{"compound": "MoSeTe", "space_group": "P6_3mc, #186", "system": "atomically thin sheet, 2 layers", "method": "GLLB-SC", "calculated smallest direct gap [eV]": 0.930}
{"compound": "B5As3Sb2", "space_group": "C2, #5", "method": "HSE06", "remark": "doubtful: it includes the strain energy of another functional's geometry", "energy of formation [eV/atom]": 0.09}